First-principles data

stannite CuMn<sub>2</sub>InSe<sub>4</sub>; MACE-MPA-0+D3(BJ) (machine-learned potential); ΔH<sub>f</sub>: -0.4 eV per atom
K2AgF5 (P4/mmm); PET-MAD-S 1.6 (machine-learned potential); ΔH<sub>f</sub>: -2.1 eV per atom
Rb<sub>2</sub>Cd<sub>2</sub>H<sub>4</sub>ClF (I4/mmm); rVV10; ΔH<sub>f</sub>: -0.7 eV per atom
L21 LuCu<sub>2</sub>In; TM; ΔH<sub>f</sub>: -0.3 eV per atom